We ran r²SCAN+rVV10 on the reaction MoCp2H2 → C10H11Mo* + H* (by C-H scission; MoCp2H2 = bis(cyclopentadienyl)dihydridomolybdenum) at a full inhibitor layer of butanethiol (bound by BuSH → C4H9S* + ½ H2; 6.1 per nm²), less one molecule per cell, on bare tungsten(110) (surface cell area 1.48 nm²) (remark: not checked against measurements; the inhibitors move aside, over an unknown barrier; the reference layer relaxed to a lower form) and found that its reaction energy (from the separated reactants to the adsorbed products) is -0.08 eV.